- rearranged fluorinated wurtzite ZnO(10-10) with surface F, after 2.2 O/nm² are each replaced by 2 F, surface unit cell of 1.34 nm²: r2SCAN+rVV10 (remark: a rebuilt layer, which a real surface needn't reach; from a provisional projection) bond-averaged ICOHP before surface treatment for the surviving backbonds to F and O of a surface Zn atom to which the treatment attaches 1 new F -1.88 eV, mean ICOHP of the unbroken Zn–F and Zn–O backbonds after surface modification (surface Zn bound to 1 of the added F atoms) -1.79 eV
- a rearranged form of amorphous Al2O3 with F, after replacing 5.4 O per nm² by 2 F each, 1.11 nm² cell: r2SCAN+rVV10 (remark: a rebuilt layer, which a real surface needn't reach; from a provisional projection; one patch of a glass that a learned potential made) bond-averaged ICOHP before surface treatment for the surviving backbonds to F and O of a surface Al atom to which the treatment attaches 1 new F -5.96 eV, mean ICOHP of the unbroken Al–F and Al–O backbonds after surface modification (surface Al bound to 1 of the added F atoms) -5.75 eV
- fluorinated cubic bixbyite In2O3(111), with 3.4 bridging F per nm², after replacing 1.7 O per nm² by 2 F each, surface unit cell of 1.78 nm²: r2SCAN+rVV10 (remark: from a provisional projection) bond-averaged ICOHP before surface treatment for the surviving backbonds to F and O of a surface In atom to which the treatment attaches 1 new F -3.51 eV, mean ICOHP of the unbroken In–F and In–O backbonds after surface modification (surface In bound to 1 of the added F atoms) -3.58 eV